monoclinic InGaV2O8 in C2/m by DFT-LDA -> E_mix (ref. InVO4 and GaVO4, both Cmcm) -0.406 meV atom⁻¹